Simulation summary

| Formula | Symmetry | Theory | Crystal density [g/cm3] | Energy above the lowest-energy combination of other phases [meV per atom] | Atomization energy per atom [eV/atom] |
|---|---|---|---|---|---|
| Ni<sub>4</sub>MgSr<sub>3</sub>Na<sub>8</sub>F<sub>24</sub> | No. 1 | DFT (r2SCAN) | 3.83 | 33 | 4.48 |
| Cd<sub>2</sub>TeI<sub>2</sub> | No. 156 | r2SCAN+rVV10 | 5.66 | 101 | 2.15 |